DFT results

According to SevenNet-l3i5 (machine-learned potential), CdHgZn2S4 in P3m1, No. 156 (P3m1 order with 40% unlike pairs) has an energy per atom referenced to the P3m1-ordered phase with 20% unlike pairs of 1.362 meV atom⁻¹.
At the SevenNet-0 (machine-learned potential) level, MnZn4S5 in P3m1, No. 156 (P3m1 order with 10% unlike pairs) shows an energy per atom referenced to the P3m1-ordered phase with 20% unlike pairs of 4.287 meV atom⁻¹.
According to hybrid DFT (HSE06), ordered WS1.5Te0.5 in P-3m1, No. 164 (P3m1 order with 5% unlike pairs) (remark: doubtful: it includes the strain energy of another functional's geometry) has an energy per atom referenced to the P3m1-ordered phase with 20% unlike pairs of 2.504 meV atom⁻¹.
According to BLYP, La2YLuO6 in P3m1 (P3m1 order with 30% unlike pairs) (remark: doubtful: it includes the strain energy of another functional's geometry) has an energy per atom referenced to the P3m1-ordered phase with 20% unlike pairs of -5.719 meV atom⁻¹.